At the DFT-PBEsol level, hexagonal V2Hf2C3As [P63/mmc] shows a shear modulus of 154 GPa and a Young's modulus of 377 GPa.
At the r2SCAN+rVV10 level, As4SeS2 [Pnma] shows a shear modulus of 6 GPa and a Young's modulus of 16 GPa.
At the r2SCAN+rVV10 level, triclinic Al16Zn8Li16Se37S2 [P1] shows a shear modulus of 20 GPa and a Young's modulus of 52 GPa.
At the r2SCAN+U level, hexagonal calcium nickel oxide CaNi3O6 [P6322] shows a shear modulus of 57 GPa and a Young's modulus of 147 GPa.
According to DFT-PBEsol, triclinic cesium rubidium palladium germanide CsRbPdGe2 [P-1] has a shear modulus of 9 GPa and a Young's modulus of 24 GPa.
At the r2SCAN+rVV10 level, orthorhombic cesium magnesium cadmium telluride Cs2MgCd2Te4 [Ibam] shows a shear modulus of 11 GPa and a Young's modulus of 27 GPa.
According to DFT-PBEsol, RhIr3GaGe3 [Pm] has a shear modulus of 52 GPa and a Young's modulus of 142 GPa.
According to DFT-r2SCAN, tetragonal Sc3GeTe [P4/nmm] has a shear modulus of 48 GPa and a Young's modulus of 119 GPa.
At the DFT-r2SCAN level, PtGeSi [F-43m] shows a shear modulus of 14 GPa and a Young's modulus of 42 GPa.
At the r2SCAN+rVV10 level, perovskite barium tin oxide shows a shear modulus of 106 GPa and a Young's modulus of 261 GPa. In experiments on it, the shear modulus is 99.9 GPa (cubic, ceramic, 298 K, about 95% dense) and the Young's modulus is 244 GPa (cubic, ceramic, 298 K, about 95% dense).
According to DFT-r2SCAN, hexagonal cesium gadolinium oxide CsGdO2 [P63/mmc] has a shear modulus of 41 GPa and a Young's modulus of 105 GPa.
According to DFT-r2SCAN, FeMoN2 [P63mc] has a shear modulus of 114 GPa and a Young's modulus of 302 GPa.
According to DFT-r2SCAN, rhombohedral sodium zirconium nitride NaZr3N4 [R-3m] has a shear modulus of 103 GPa and a Young's modulus of 253 GPa.
According to DFT-r2SCAN, monoclinic calcium iridium tantalum oxide Ca2IrTaO6 [P21/c] has a shear modulus of 82 GPa and a Young's modulus of 214 GPa.
At the r2SCAN+rVV10 level, ZnBe4Se5 [P21] shows a shear modulus of 49 GPa and a Young's modulus of 122 GPa.
At the DFT-r2SCAN level, MgNi2O3 [Fm-3m] shows a shear modulus of 113 GPa and a Young's modulus of 286 GPa.
According to DFT-r2SCAN, orthorhombic cobalt tungsten nitride Co3WN4 [Pmn21] has a shear modulus of 46 GPa and a Young's modulus of 125 GPa.
At the DFT-r2SCAN level, monoclinic SrSi8As3 [C2/m] shows a shear modulus of 25 GPa and a Young's modulus of 65 GPa.
At the DFT-r2SCAN level, rhombohedral copper gold aluminum oxide Cu3Au4Al7O14 [R-3m] shows a shear modulus of 81 GPa and a Young's modulus of 214 GPa.
According to DFT-r2SCAN, orthorhombic zinc beryllium telluride Zn2Be3Te5 [Cmc21] has a shear modulus of 33 GPa and a Young's modulus of 82 GPa.
At the DFT-r2SCAN level, monoclinic cobalt palladium tin telluride CoPdSn2Te2 [P21/c] shows a shear modulus of 41 GPa and a Young's modulus of 106 GPa.
At the r2SCAN+rVV10 level, rhombohedral hafnium telluride HfTe8 [R-3] shows a shear modulus of 17 GPa and a Young's modulus of 42 GPa.
At the DFT-r2SCAN level, ZrAsN [Cmcm] shows a shear modulus of 41 GPa and a Young's modulus of 108 GPa.
According to r2SCAN+U, orthorhombic NiTeO3 (nickel tellurite) [Pbca] has a shear modulus of 32 GPa and a Young's modulus of 83 GPa.
According to DFT-r2SCAN, triclinic La13Cs11N2Se3S20 [P1] has a shear modulus of 22 GPa and a Young's modulus of 56 GPa.
At the DFT-r2SCAN level, tetragonal Sr2GeO4 (strontium orthogermanate) [I4/mmm] shows a shear modulus of 81 GPa and a Young's modulus of 201 GPa.
According to r2SCAN+rVV10, rhombohedral Th2Ba2SbAs3 [R-3m] has a shear modulus of 35 GPa and a Young's modulus of 88 GPa.
According to DFT-r2SCAN, orthorhombic yttrium germanide Y2Ge3 [Fmmm] has a shear modulus of 46 GPa and a Young's modulus of 115 GPa.
According to DFT-r2SCAN, LiZnAlS3 [P21] has a shear modulus of 28 GPa and a Young's modulus of 72 GPa.
According to DFT-r2SCAN, hexagonal iron aluminum silicide FeAl2Si [P63/mmc] has a shear modulus of 83 GPa and a Young's modulus of 212 GPa.
At the r2SCAN+U level, rhombohedral barium lanthanum oxide BaLa2O4 [R-3m] shows a shear modulus of 32 GPa and a Young's modulus of 87 GPa.
At the r2SCAN+rVV10 level, tetragonal Ca8Ba2Cs3Ge4As2 [I4/mmm] shows a shear modulus of 14 GPa and a Young's modulus of 33 GPa.